Computed values

compound; space group; system; method; net spin moment [μB/atom]
Cs2MnBr6; Fm-3m; -; DFT-HSE06; 0.3
Pu2Rh2In (100) surface; P4/mbm; slab thickness = 3.7 Å; optB86b-vdW+SOC; 1.9